Ag2SiO3 (P212121) (start: HSE06) was studied in G₀W₀@HSE06 (with r2SCAN's spin-orbit coupling added), where its least direct gap by G0W0 from HSE06 with spin-orbit coupling equals 2.83 eV and its excess of the least direct gap over the band gap by G0W0 from HSE06 with spin-orbit coupling equals 0.00 eV.